First-principles data

HSE run on orthorhombic ordered Sn0.625Ge0.375O (Pmm2), two-dimensional crystal, 1 layer thick finished: theoretical minimum direct band gap = 1.981 eV
HSE run on rhombohedral Ga2Al3As2Sb3 (R3m), indium substitutional on aluminum (next to 3 As and 1 Sb), 1/12 substitution finished: energy of substitution = 0.22 eV
GGA-PBEsol run on tetragonal Pt9AuCu2 (P4/mmm), zinc substitutional on gold, 1/4 substitution finished: electronic density of states near the Fermi level (within about 0.4 eV) = 0.862 states/eV per atom
GGA-PBEsol run on ScNiP (Pnma), (010) surface, 5.6 Å film finished: electron work function = 4.01 eV